Computed values

[PBEsol] CsNaPo in P4/nmm: aggregate shear-wave velocity V_S = 1.205 km s⁻¹, Debye temperature from elastic constants = 115.5 K
[LDA] Nb in Fd-3m: aggregate shear-wave velocity V_S = 2.362 km s⁻¹, Debye temperature from elastic constants = 304.4 K [experiment: Nb (Im-3m): transverse speed of sound = 2092 m/s (293 K); Nb (bcc, Im-3m): Debye temperature = 275 K (calorimetric, approximate)]
[MACE-MPA-0 (machine-learned potential)] AgCuIn2S4 in Ama2: aggregate shear-wave velocity V_S = 1.936 km s⁻¹, Debye temperature from elastic constants = 226.3 K
[PET-OMAD-S (machine-learned potential)] HgSr2Ge in P4/mmm, ordered, space group P4/mmm, 67% unlike pairs: aggregate shear-wave velocity V_S = 1.881 km s⁻¹, Debye temperature from elastic constants = 202.8 K
[PBEsol] TlHF2 in P63/mmc (remark: doubtful: two programs disagree under PBEsol): aggregate shear-wave velocity V_S = 0.797 km s⁻¹, Debye temperature from elastic constants = 100.7 K
[PET-OMat-S (machine-learned potential)] PtPdFeMg in Pmma, ordered, space group Pmma, 75% unlike pairs: aggregate shear-wave velocity V_S = 2.284 km s⁻¹, Debye temperature from elastic constants = 308.9 K
[PBEsol] Ag4Ni2PtCo in I4mm: aggregate shear-wave velocity V_S = 2.076 km s⁻¹, Debye temperature from elastic constants = 287.9 K
[MACE-MPA-0 (machine-learned potential)] ZnCaBaSe3 in P1, ordered, space group P1, 67% unlike pairs: aggregate shear-wave velocity V_S = 1.744 km s⁻¹, Debye temperature from elastic constants = 187.5 K
[HSE06] RhPd3 in Cmmm: aggregate shear-wave velocity V_S = 2.423 km s⁻¹, Debye temperature from elastic constants = 332.3 K
[PBEsol] CaMg5Se6 in C2/m: aggregate shear-wave velocity V_S = 3.118 km s⁻¹, Debye temperature from elastic constants = 372.4 K
[r2SCAN] Co4MnGe6 in I-42m: aggregate shear-wave velocity V_S = 3.092 km s⁻¹, Debye temperature from elastic constants = 421.8 K
[PET-MAD-S 1.6 (machine-learned potential)] Sb2AsTe in C2/m (remark: doubtful): aggregate shear-wave velocity V_S = 1.822 km s⁻¹, Debye temperature from elastic constants = 200.9 K
[MACE-MPA-0 (machine-learned potential)] AlCoRhMn in P-42m: aggregate shear-wave velocity V_S = 3.365 km s⁻¹, Debye temperature from elastic constants = 476.2 K
[PBEsol] Al2Co8MoW in P3m1: aggregate shear-wave velocity V_S = 3.193 km s⁻¹, Debye temperature from elastic constants = 472.1 K
[MACE-MPA-0 (machine-learned potential)] Cd3MgS3Se in Fmm2: aggregate shear-wave velocity V_S = 2.444 km s⁻¹, Debye temperature from elastic constants = 294.9 K
[MACE-MPA-0 (machine-learned potential)] Cu3PtY2La2 in Cm: aggregate shear-wave velocity V_S = 1.498 km s⁻¹, Debye temperature from elastic constants = 174.9 K
[PBEsol] CrB-type YGe: aggregate shear-wave velocity V_S = 3.115 km s⁻¹, Debye temperature from elastic constants = 366.2 K
[r2SCAN] Al4In2As5P in P3m1: aggregate shear-wave velocity V_S = 3.010 km s⁻¹, Debye temperature from elastic constants = 344.8 K
[PBEsol] GaCo3Mg2 in R-3m: aggregate shear-wave velocity V_S = 3.220 km s⁻¹, Debye temperature from elastic constants = 449.1 K
[PBEsol] ZnHgMg2SeTe3 in Pmm2: aggregate shear-wave velocity V_S = 1.675 km s⁻¹, Debye temperature from elastic constants = 179.2 K
[SevenNet-l3i5 (machine-learned potential)] BaSrHgGe in P-43m: aggregate shear-wave velocity V_S = 1.361 km s⁻¹, Debye temperature from elastic constants = 140.9 K
[HSE03] Ru3Ni in Imm2: aggregate shear-wave velocity V_S = 3.568 km s⁻¹, Debye temperature from elastic constants = 508.9 K
[PBEsol] BiLaRb2Se4 in P2/m, at 1 GPa: aggregate shear-wave velocity V_S = 1.931 km s⁻¹, Debye temperature from elastic constants = 203.1 K
[PBEsol] Al2Se3S2 in Cm: aggregate shear-wave velocity V_S = 2.562 km s⁻¹, Debye temperature from elastic constants = 297.7 K